DFT results

Q: What does PBEsol ΔSCF on r²SCAN+rVV10 geometries give for a surface Mo atom (bonded to 10 Mo, and to F of the adsorbate; 1.1 Å below the adsorbate-free surface's top heavy atom) beside reacted MoF6 (split into F4Mo (on Mo and O) and 2 × F (on Mo)) on half-monolayer (2×1) phase of O in triply coordinated sites on Mo(110) (adsorption density 0.89 nm⁻²) (remark: its lab check passed, but had no case like this; other products may be lower)?
A: The Mo 3d5/2 core-electron binding energy (CEBE) from E$_F$ on a scale anchored to one measured line is 228.04 eV and the Mo 3d5/2 CLS relative to the substrate component is 0.14 eV.